Calculated properties

| Compound | Symmetry | System | Method | Remark | Result |
|---|---|---|---|---|---|
| MgSiAsP | P1 | P1 order with 58% unlike pairs | r²SCAN | - | mean electron effective mass 0.35 m_e |
| Hf4Ru3Co | Pmmm | - | GGA-PBEsol | - | density 13.86 g/cm³; mean distance to the nearest neighbour 2.737 Å; lattice constant a 3.186 Å; lattice constant b 4.502 Å; lattice constant c 8.988 Å; mean distance from the Ru site to its 8 nearest neighbours 2.762 Å |
| ScRh4In3 | No. 166 | - | r²SCAN | - | bulk modulus 168 GPa |
| Cr5Ir | No. 123 | +3% biaxial strain in the (001) plane, other dimensions held | OFR2 | doubtful | density of states within about 0.2 eV of the Fermi level 0.679 states/eV per atom; spin polarisation near the Fermi level 58.12 %; largest spin moment on one atom 1.852 μB |
| Li2BaCrO4 | No. 121 | - | r²SCAN | - | elastic constant C33 122.0 GPa; elastic constant C44 23.10 GPa; largest spin moment on one atom 1.618 μB; Poisson's ratio (Hill average) 0.336; longitudinal speed of sound in a polycrystal 5.402 km/s; transverse speed of sound in a polycrystal 2.682 km/s |
| Mo2Au | No. 139 | at 15 GPa | LAK | - | density of states within about 0.2 eV of the Fermi level 0.614 states/eV per atom; mean Fermi velocity 6.082 10⁵ m/s |
| Nb3Au | No. 223 | - | optB88-vdW | - | density of states within about 0.2 eV of the Fermi level 1.483 states/eV per atom; shear modulus (Hill average) 62.73 GPa; Young's modulus (Hill average) 169.7 GPa; elastic constant C11 354.2 GPa; elastic constant C12 110.0 GPa; elastic constant C44 38.80 GPa |
| CuSnSb | No. 216 | - | r²SCAN | - | longitudinal speed of sound in a polycrystal 3.508 km/s; transverse speed of sound in a polycrystal 1.409 km/s; elastic Debye temperature 166.9 K |
| NiFe2Se4 | No. 12 | -2.25% biaxial strain in the (001) plane, other dimensions held | r²SCAN | doubtful | mean distance to the nearest neighbour 2.438 Å; shortest distance from Fe to its first shell of neighbours 2.414 Å; longest distance from Fe to its first shell of neighbours 3.005 Å |
| La3Sn4Ge2 | No. 12 | - | GGA-PBEsol | - | bulk modulus 62 GPa |
| La4ZrN5 | No. 87 | - | GGA-PBEsol | - | elastic constant C33 235.2 GPa; elastic constant C44 72.06 GPa; Poisson's ratio (Hill average) 0.276; longitudinal speed of sound in a polycrystal 5.826 km/s; transverse speed of sound in a polycrystal 3.242 km/s; elastic Debye temperature 422.1 K |
| Hf6CoTe2 | No. 189 | - | DFT-LDA | - | density of states within about 0.2 eV of the Fermi level 0.524 states/eV per atom |
| ordered TiSSe0.5Te0.5 | No. 6 | - | PET-OMAD-S (machine-learned potential) | doubtful: it includes the strain energy of another functional's geometry | formation energy -1.02 eV/atom |
| Dy6Al2O | No. 225 | - | MACE-MPA-0 (machine-learned potential) | - | volume 24.7 Å³/atom |
| RbTiBr3 | No. 194 | -1.6% biaxial strain in the (11-20) plane | r²SCAN | doubtful: the k-mesh, or the interpolation on it, may be too coarse | net magnetic moment 0.28 μB/atom |
| Y4Hf3Si3O18 | No. 8 | - | r²SCAN0 | - | theoretical smallest direct gap 6.764 eV |
| BaBi2Al2O7 | R32 | -3% uniaxial strain along [0001] | M06-2X | - | theoretical band gap 7.33 eV |
| Cu3Mg | No. 221 | - | WC | doubtful | mean Fermi velocity 10.28 10⁵ m/s |
| ordered Al0.875Ga0.125P0.25As0.75 | No. 25 | - | HSE | - | theoretical band gap 1.96 eV |
| Ag4Cu3 | No. 139 | - | GGA-PBEsol | - | formation energy 0.07 eV/atom |
| ordered In0.25Al0.75Sb0.5As0.5 | No. 160 | -0.75% biaxial strain in the (0001) plane | MACE-MPA-0 (machine-learned potential) | - | volume 27.5 Å³/atom |
| TaRh5 | No. 65 | +1% biaxial strain in the (010) plane | r²SCAN | - | theoretical band gap 0.00 eV |
| LiIrSi2O6 | No. 146 | - | HSE | - | mean electron effective mass 0.63 m_e |
| Ba3Li3CdAu4 | Cm | - | WC | - | density of states within about 0.4 eV of the Fermi level 0.500 states/eV per atom |